Simulation summary

Compound & Symmetry & Case & Theory & Electron affinity [eV] \\
\hline
PdRb₂Cl₃I(110) & Amm2 & d_slab = 10.3 Å & r2SCAN+rVV10 & 3.95 \\